Ag3Sn (No. 221); DFT-r2SCAN (remark: doubtful); density of states within about 0.4 eV of the Fermi energy 0.272 states/eV per atom
MgBi2O6 (No. 136); DFT-HSE06; V/N 12.6 Å3/atom
K2Sc2Bi2Se (No. 139), point defect Cl_Se, 1 in 5; r2SCAN+D3(BJ); energy of substitution -0.07 eV
BaCu2Al, slab cut parallel to the (10-10) plane, about 7 Å thick (on the ordered crystal's own axes), with Co for the outermost Cu; HSE12s (remark: doubtful: the run may have ended in a false, metastable or unconverged electronic or spin state); work function Φ 3.15 eV
AgSb3(11-20) slab (No. 166), 12.6 Å film; r2SCAN+D3(BJ) (remark: doubtful: the cell's symmetry or starting geometry may have kept it from a lower structure); density of states within about 0.2 eV of the Fermi energy 0.574 states/eV per atom
CaTi2O4 (No. 63), point defect Sc_Ca, 1 in 6; DFT-HSE06; energy of substitution 0.37 eV
CaNi4Ge6(001) slab (No. 121), 8.7 Å film; DFT-HSE06; work function Φ 4.51 eV
NaCd4P3 (R-3m), (11-20) surface, 6.5 Å film; DFT-HSE06; electron affinity (EA) 4.31 eV